crystal	symmetry	system	method	remark	result	experiment
MnNiP	P-62m	S_{P} center (next to 6 Mn and 3 Ni), 1 in every 9 substituted	PBEsol	-	unit-cell parameter a 5.781 Å; cell length c 3.404 Å; average nearest-neighbor distance at the 9-coordinate dopant site 2.379 Å; relative change in volume per atom 0.059 %	-
PtSnS	P213	As_{S} center, 1 in every 8 substituted	PBEsol	-	substitution energy E_sub 0.9 eV	-
FeAlF5	Immm	-	LDA	-	total magnetic moment per atom 0.6 Bohr magnetons per atom	-
PbCdSSe	R3m	neutral O_{i} center, 28-atom host supercell, chemical potentials taken from the elemental phases	SevenNet-0 (machine-learned potential)	-	E_form -0.7 eV	-
In3AsSb2	Cm	Se_{As} center, 1 in every 5 substituted	PBE	-	calculated HOMO-LUMO energy gap ΔEHL 0.000 eV	-
TiNbO4(010) surface	Cmmm	film 6.7 angstroms in thickness	r²SCAN	-	surface formation energy 0.7 J m-2	-
ZnMnS2	P3m1	Cu substituting for Mn (site 2 of 2), 12.5% Cu	PBE	-	unit-cell parameter a 3.873 Å; cell length c 12.76 Å; average nearest-neighbor distance at the 4-coordinate dopant site 2.326 Å; relative change in volume per atom -2.389 %	-
Cd3Hg3Se2Te4	P1	Al_{Hg} center (site 1 of 3), 1 in every 6 substituted	LDA	-	calculated HOMO-LUMO energy gap ΔEHL 0.000 eV	-
SnSi5C6	P3m1	neutral V_{Si} center (site 2 of 5), 36-atom host supercell, chemical potentials taken from the elemental phases	SevenNet-l3i5 (machine-learned potential)	-	E_form 6.5 eV	-
In6Al	C2/m	neutral In_{i} center, Al-rich case, periodic cell with 35 atoms	PET-OMAD-S (machine-learned potential)	-	E_form 0.8 eV	-
MgCdZn2S4	R3m	-	PET-OMAD-S (machine-learned potential)	-	lowest optical phonon frequency at Γ (imaginary shown as negative) 42.16 cm^-1	-
1T-TiSSe	P3m1	sheet, 3-layer-thick film	rVV10	-	N(EF) 0.224 states/eV per atom	-
PbCdTe2(100) surface	Pmn21	film 6.8 angstroms in thickness	PBE	-	average nearest-neighbour interatomic distance 2.965 Å; film thickness (nucleus to nucleus) 4.476 Å; closest atom–atom distance 2.880 Å	-
Ga4TeSeS2	-	sheet	BLYP+D3(BJ)	doubtful	electron affinity χ 4.1 eV	-
ZrTiGe2O8	Immm	-	r²SCAN	-	calculated Eg 1.9 eV	-
B6PN5	-	sheet	PBEsol	-	mean 2D Young's modulus 233.7 N/m	-
WMoN2	P3m1	neutral C interstitial, 36-atom cell, from the pure elements	PBEsol	doubtful	E_form 1.0 eV	-
Ti2Pd3	Cmcm	(001) surface, 9.3 Å film	r²SCAN	-	work function φ 4.4 eV	-
rhombohedral graphite (carbon)	-	B_{C} center, 1 in every 32 substituted	MACE-MPA-0 (machine-learned potential)	doubtful: it includes the strain energy of another functional's geometry	substitution energy E_sub 0.6 eV	-
ZrTaC2(110) surface	P4/mmm	film 9.2 angstroms in thickness	PBE	-	surface formation energy 1.4 J m-2	-
Ga2S2Te	I41md	neutral V_{S} center, supercell size: 40 atoms	r²SCAN	-	calculated widest band gap in the vicinity of the Fermi level 1.854 eV; calculated HOMO-LUMO energy gap ΔEHL 1.854 eV	-
CaMg2Bi2(0001) surface	P-3m1	film 22.8 angstroms in thickness	PBEsol	-	calculated Eg 0.6 eV	-
PbSb2Te4	R-3m	sheet, layer count 1	LDA	-	cleavage energy Ecl 0.3 J m-2	-
Fe2CoPd	P4/mmm	-	EAM (force field)	-	VRH shear modulus G 40.70 GPa; Hill-averaged Young's modulus 112.6 GPa; C11 224.3 GPa; C12 126.0 GPa; C13 158.6 GPa; C33 155.8 GPa	-
ZnTlGaO4	R3m	Au_{Zn} center, 1 in every 4 substituted	PBE	doubtful: it includes the strain energy of another functional's geometry	substitution energy E_sub 4.4 eV	-
dimagnesium silicate	Fd-3m	Al_{Si} center, 1 in every 8 substituted	PBE	-	unit-cell parameter a 8.178 Å; average nearest-neighbor distance at the 4-coordinate dopant site 1.812 Å; relative change in volume per atom 1.079 %	-
ZrSnSe4	P-3m1	Ga_{Sn} center, 1 in every 4 substituted	r2SCAN+D3(BJ)	doubtful: the moment doesn't fit the electron count, so bands are partly filled on this k-mesh	net spin magnetic moment per cell 0.882 Bohr magnetons; largest local magnetic moment (spin contribution) 0.076 Bohr magnetons	-
Ru2HgSi	P4/mmm	-	PBEsol	-	formation energy from the elements -0.2 eV/atom	-
2H-aluminum monophosphide	-	-	PBE0@PBE	-	calculated Eg 3.3 eV	AlP (zincblende, F-43m): band gap 2.41 eV (300 K, indirect)
Pt4Te7S	P3	Se_{Te} center (site 2 of 3), 1 in every 21 substituted	r2SCAN+D3(BJ)	-	substitution energy E_sub 0.1 eV	-
wurtzite GaN	P63mc	-	optB88-vdW	-	calculated Eg^dir 1.742 eV	band gap 3.4 eV (hexagonal)
SnSiO4(100) surface	P-421m	film 6.8 angstroms in thickness	rigid-ion Morse (force field)	-	surface formation energy 1.6 J m-2	-